formula, symmetry, method, density of states N(E) averaged over approximately EF ± 0.2 eV [states/eV per atom], spin polarization near the Fermi level [%], maximum site-projected spin moment [μ_B]
intermetallic Pt2NiCu3, P-3m1, PBEsol, 0.840, -49.74, 0.737